Computed values

Compound	Case	Functional	Remark	Result
(01-12) surface of InF3	ligand transfer F* + BCl3 → Cl* + BFCl2, which hands Cl to a top In atom (originally bonded to 6 F; already with 2 Cl in place of as many F), in-plane supercell area: 1.17 nm2	RPBE//r2SCAN+rVV10	not checked against measurements; other bonds change too; the product has a lower form	overall reaction energy, separated reactants to separated products 0.01 eV; energy of the desorbed gaseous product relative to its adsorbed state -0.12 eV
loss of one H atom from adsorbed CHCCHCCHO to the Rh(100) surface, leaving CHCCHCCO* and H*	-	r2SCAN+rVV10//rev-vdW-DF2	not checked against measurements	ΔEr (each adsorbed species calculated separately) 0.04 eV
elementary step Si2H6* + F* → SiH3SiH2* + HF* on HfSi(210) with Si termination (b < c < a setting)	-	optB88-vdW//rev-vdW-DF2	not checked against measurements; an adsorbate has partly split	ΔEr (each adsorbed species calculated separately) 1.29 eV
the reaction N(CH3)2* → CH3NCH2* + H* on Mo/Si-terminated tetragonal MoSi2(110)	-	r2SCAN+rVV10//rev-vdW-DF2	not checked against measurements	ΔEr (each adsorbed species calculated separately) -0.47 eV
the reaction Ti(CH2)(CH3)Cp2* → Ti(CH3)Cp2* + CH2* on Si/Ti-terminated C54-TiSi2(131) (axes a < b < c)	-	optB88-vdW//rev-vdW-DF2	this method puts whole depositions too far uphill; an adsorbate's ring lies on the surface, and has nearly left its metal	ΔEr (each adsorbed species calculated separately) -1.14 eV
dissociation of Ta(CH3)2(NH2)Cl2* into Ta(CH3)2(NH)Cl2* and H* on N-terminated ε-TaN(10-11)	-	rev-vdW-DF2	this method puts whole depositions too far uphill; a bond is so stretched that an adsorbate may be little more than its pieces	ΔEr (each adsorbed species calculated separately) -0.83 eV
loss of SiH3 from adsorbed SiH3CH3, giving CH3* and SiH3*, on Si-terminated NbSi2(10-12) already carrying 3.9 N(CH3)2 per nm²	periodic surface cell of 1.53 square nanometres	rev-vdW-DF2	not checked against measurements; an adsorbed state may be short-lived	ΔEr (each adsorbed species calculated separately) -0.13 eV
step Mo(N(CH3)2)4(NH3)* -> Mo(N(CH3)2)4* + NH3* on the Mo/N-terminated β-Mo2N(001) slab	-	optB88-vdW//rev-vdW-DF2	this method puts whole depositions too far uphill; the program warned about an electronic state	ΔEr (each adsorbed species calculated separately) -0.95 eV
β-Si3N4(0001) with 6.0 NH2 and 6.0 NH per nm²	etch step (*N)SiF3 + HF(g) + H2O(g) → *NH + H2O(g) + SiF4(g) (HF breaking the last Si-N back bond, with H2O as the proton's relay; once the site has reacted with 2 HF; the site also has a dative bond), 1.50 nm² cell	rev-vdW-DF2//r2SCAN+rVV10	not checked against measurements; the reference surface relaxed to a lower form	overall reaction energy, separated reactants to separated products -0.59 eV; energy change from the separated reactants to the products as adsorbed, desorption not included -1.83 eV; total desorption energy of both gaseous products 1.24 eV
loss of one I atom from adsorbed HfNI2 to the Hf/N-terminated HfN(100) surface, leaving HfNI* and I*	-	RPBE//rev-vdW-DF2	this method puts whole depositions too far uphill	ΔEr (each adsorbed species calculated separately) 0.19 eV
otherwise clean germanium (001)-(2×1) surface	reaction Al(CH3)2* → AlCH3* + CH3* (decomposition of an adsorbed fragment; the group's CH3 moves to a surface Ge atom that is three or more bonds from its site, and its Al atom bonds to a surface Ge atom that is two bonds from its site) at the two atoms of one dimer (Ge-Al(CH3)2 and Ge-CH3), 2.56 nm² simulation cell	HSE06-D3(BJ)//r2SCAN+rVV10	not checked against measurements	ΔEr (product at best site found) -0.60 eV
a-SiO2 with 2.1 OSiMe3/nm² and 2.1 OH/nm²	etch step (*O)3Si(OH) + HF(g) + NH3(g) → (*O)3SiF + H2O(g) + NH3(g) (HF replacing OH, with NH3 as the proton's relay), initial coordination shell of the reacting Si: 4 O at 1.60, 1.61, 1.62 and 1.65 Å, scissile bond 1.62 Å, supercell area 1.45 nm²	HSE06-D3(BJ)//r2SCAN+rVV10 with a CCSD(T) cluster correction	not checked against measurements; one patch of a glass that a learned potential made; one site of one small amorphous model	overall reaction energy (isolated reactants to isolated products) -0.10 eV; energy of reaction from infinitely separated reactants to surface-bound products prior to desorption -1.20 eV; total desorption energy of the two gaseous products 1.11 eV
otherwise unpassivated InSb(110) surface	reaction Cl* + H* → HCl(g) (recombinative desorption) at two top atoms that face each other across a trough (In-Cl and Sb-H), 1.80 nm² simulation cell	ωB97M-V//r2SCAN+rVV10	not checked against measurements	ΔE_rxn (separated products) 0.80 eV; energy change of reaction up to the adsorbed products 0.39 eV; energy needed to release the adsorbed product into the gas phase 0.41 eV
CH3OH(ads) → CH3O(ads) + H(ads) on chd-precovered (1.9 nm⁻²) Ru(0001)	1.59 nm² cell, chd: 1,3-cyclohexadiene	RPBE//rev-vdW-DF2	not checked against measurements	ΔEr (each adsorbed species calculated separately) -0.48 eV
reaction Cu(vtms)* → Cu* + vtms* on Cu(111)	vtms: vinyltrimethylsilane, SiC5H12	rev-vdW-DF2	this method puts whole depositions too far uphill	ΔEr (each adsorbed species calculated separately) 0.73 eV
RuAl(110) surface reaction AlH(N(CH3)2) → Al(N(CH3)2) + H (Al/Ru termination, all species adsorbed)	-	rev-vdW-DF2	this method puts whole depositions too far uphill	ΔEr (each adsorbed species calculated separately) 0.11 eV
hydroxylated α-Al2O3(0001) (15.3 bridging OH nm⁻²)	reaction O-H* + (O)2GaMe* → (O)3Ga* + CH4 (later ligand exchange; following O-H* + GaMe3 → O-GaMe2* + CH4 and then O-H* + O-GaMe2* → (O)2GaMe* + CH4; the grafted Ga is bonded to two O and one OH of the surface), computational cell spanning 1.37 nm^2	rev-vdW-DF2//r2SCAN+rVV10	not checked against measurements	reaction energy to the separated products 0.49 eV; E_adsorbed products − E_reactants, before desorption 0.34 eV; energy change on desorption of the product molecule (adsorbed → gas) 0.15 eV
reaction CH3* → CH2* + H* on Si-terminated PtSi(011) (axes b < a < c) precovered with 3.8 CH3 per nm²	periodic surface cell of 1.58 square nanometres	rev-vdW-DF2	not checked against measurements	ΔEr (each adsorbed species calculated separately) 0.73 eV
loss of one F atom from adsorbed SiHF2 to the Co/Si-terminated CoSi2(110) surface, leaving SiHF* and F*	-	rev-vdW-DF2	not checked against measurements	ΔEr (each adsorbed species calculated separately) 0.36 eV
Ge(001)-(2×1) with first-layer atoms of Si and all other surface sites capped by H	reaction Cl* + H* → HCl(g) (recombinative desorption) at the two atoms of one dimer (Si-Cl and Si-H), 2.56 nm² simulation cell	rev-vdW-DF2//r2SCAN+rVV10	not checked against measurements	ΔE_rxn (separated products) 2.70 eV
bare GaAs(110)	etch step (*As)2(*AsH)GaF → the surface without it + GaF(g) (GaF leaving; once the site has reacted with 1 HF), 1.35 nm² cell	HSE06-D3(BJ)//r2SCAN+rVV10	not checked against measurements	ΔE_rxn (to separated products) 2.81 eV; energy required to desorb the volatile reaction product 1.08 eV
the reaction CH3OH* → CH2OH* + H* on Mo(321) precovered with 1.2 C6H6 per nm²	1.67 nm² cell	optB88-vdW//rev-vdW-DF2	not checked against measurements	ΔEr (each adsorbed species calculated separately) -0.56 eV
loss of one O atom from adsorbed CCHCHCO to the Pt(111) surface, leaving CCHCHC* and O*	-	rev-vdW-DF2	not checked against measurements	ΔEr (each adsorbed species calculated separately) 0.78 eV
hydroxylated monoclinic HfO2(-111), with 2.3 terminal OH and 2.3 bridging OH per nm²	reaction O-H* + Sb(OEt)3 → O-Sb(OEt)2* + EtOH (first ligand exchange), 1.31 nm² cell	ωB97M-V//r2SCAN+rVV10	not checked against measurements	energy of the separated products relative to the separated reactants, at the best site found -1.85 eV